DFT results

monoclinic HfO2 (P21/c, no. 14) by RPBE (remark: doubtful: it includes the strain energy of another functional's geometry) => energy relative to the fluorite structure -93.48 meV/atom